Calculated properties

[r2SCAN+rVV10] B-doped anatase TiO₂ (3 B substituting for Ti and 1 interstitial B per 12 formula units), most stable arrangement identified, P1 cell fully relaxed at 0 GPa (remark: not checked against measurements): average distance from Ti to its bonded neighbors = 1.916 Å, Ti effective coordination number = 5.3, average distance from B to its bonded neighbors = 1.391 Å, B effective coordination number = 3.2
[r2SCAN+rVV10] (La, Sb) co-doped anatase TiO₂ (1 La_Ti + 1 Sb_Ti in 16 f.u.), most stable arrangement identified, P1 cell fully relaxed at 0 GPa (remark: not checked against measurements; functionals give different space groups): average distance from Ti to its bonded neighbors = 1.940 Å, shortest Ti–X bond (X = any bonded atom) = 1.708 Å, Ti effective coordination number = 5.7, largest deviation of Ti from its ideal lattice site = 0.37 Å, average distance from Sb to its bonded neighbors = 1.989 Å, shortest Sb–X bond (X = any bonded atom) = 1.972 Å